First-principles data

At the r²SCAN+rVV10 level, Sr2Eu2Bi2O in I4/mmm shows a shortest Eu–O distance of 2.46 Å, a shortest Sr–O distance of 2.88 Å and a shortest Sr–Bi distance of 3.41 Å.
According to DFT (r2SCAN), Mg2In5 in P4/mbm has a shortest Mg–In distance of 3.06 Å.
According to r²SCAN+rVV10, trigonal CsRb2Cl3 in P-3m1 has a shortest Rb–Cl distance of 3.29 Å and a shortest Cs–Cl distance of 3.44 Å.
At the DFT (r2SCAN) level, monoclinic EuTc(PO4)2 in C2/m shows a shortest P–O distance of 1.51 Å, a shortest Tc–O distance of 1.97 Å and a shortest Eu–O distance of 2.50 Å.
At the DFT (r2SCAN) level, hexagonal Mg2Ni3Ir in P6_3/mmc shows a nearest-neighbour Ni–Ni distance of 2.34 Å, a shortest Ni–Ir distance of 2.48 Å and a shortest Mg–Ir distance of 2.82 Å.
At the DFT (r2SCAN) level, orthorhombic Sc6Co2Ga in Immm shows a nearest-neighbour Co–Co distance of 2.19 Å, a shortest Sc–Co distance of 2.52 Å and a shortest Sc–Ga distance of 2.81 Å.
At the DFT (r2SCAN) level, Sc9Se2 in Cmc21 shows a shortest Sc–Se distance of 2.78 Å and a nearest-neighbour Sc–Sc distance of 2.95 Å.
At the DFT (r2SCAN) level, monoclinic Ni2InGe in P2_1/m shows a shortest Ni–Ge distance of 2.36 Å and a shortest Ni–In distance of 2.68 Å.
According to DFT (r2SCAN), K2NaLaF6 in P21/c has a shortest Na–F distance of 2.31 Å, a shortest La–F distance of 2.32 Å and a shortest K–F distance of 2.64 Å.
According to DFT (r2SCAN), monoclinic La2Pd6Cu in C2/m has a shortest Pd–Cu distance of 2.51 Å and a shortest La–Pd distance of 2.96 Å.
At the DFT (r2SCAN) level, YCo2Ge2 in P4/nmm shows a shortest Co–Ge distance of 2.33 Å and a shortest Y–Ge distance of 3.08 Å.
According to DFT (r2SCAN), tetragonal YFe2B2 in I4/mmm has a shortest Fe–B distance of 2.08 Å and a shortest Y–B distance of 2.78 Å.
According to r²SCAN+rVV10, monoclinic RbTa2Se4 in C2/m has a shortest Ta–Se distance of 2.59 Å and a shortest Rb–Se distance of 3.33 Å.
According to r²SCAN+U, Ba3Al2PuO8 in P-3m1 has a shortest Al–O distance of 1.71 Å, a shortest Pu–O distance of 2.23 Å and a shortest Ba–O distance of 2.37 Å.
According to DFT (r2SCAN), tetragonal Ti8FeZn3 in P4/mmm has a shortest Ti–Fe distance of 2.57 Å and a shortest Ti–Zn distance of 2.75 Å.
According to r²SCAN+rVV10, triclinic CsPBr3 in P-1 has a shortest P–Br distance of 2.26 Å, a nearest-neighbour Br–Br distance of 3.35 Å and a shortest Cs–Br distance of 3.49 Å.